O6 Pd1 Pt2 Sr1 (Cmmm)
functional: PBEsol
enthalpy of formation: -1.10 eV/atom

VHf2NbC4 (Pmmm)
functional: r2SCAN
enthalpy of formation: -0.79 eV/atom

Cs1 Hg1 Li1 Te2 (I-4m2)
functional: PBEsol
enthalpy of formation: -0.79 eV/atom

ZrSi4C5 (P3m1)
functional: r2SCAN
enthalpy of formation: -0.20 eV/atom

CuNi4Zn5 (P4/mmm)
functional: HSE06
remark: doubtful: it includes the strain energy of another functional's geometry
enthalpy of formation: -0.22 eV/atom

C1 Nb1 Ru1 (P3m1)
functional: PET-MAD-S 1.6 (machine-learned potential)
enthalpy of formation: -0.14 eV/atom

rhombohedral perovskite BiAlO3
functional: HSE06
remark: doubtful: it includes the strain energy of another functional's geometry
enthalpy of formation: -2.13 eV/atom

Sr2LaSi6 (P6/mmm)
functional: HSE06
remark: doubtful: it includes the strain energy of another functional's geometry
enthalpy of formation: -0.39 eV/atom

InGa2AlP4 (Amm2)
functional: r²SCAN+D3(BJ)-ATM
enthalpy of formation: -0.51 eV/atom

N1 Sc1 Zr1 (P-6m2)
functional: MS1
enthalpy of formation: -1.26 eV/atom

KRbZnSe2 (Ima2)
functional: r2SCAN
enthalpy of formation: -1.23 eV/atom

ordered Zr2As0.5P0.5 (Imma)
functional: r2SCAN
enthalpy of formation: -1.04 eV/atom